DFT results

Within DFT (r2SCAN), Cs3(B12H12)At in R-3m is found to have an energy separation between the two highest valence bands of 0.00 eV. C2H7N3S in P21/c was studied in r2SCAN+rVV10, where its energy separation between the two highest valence bands equals 0.00 eV.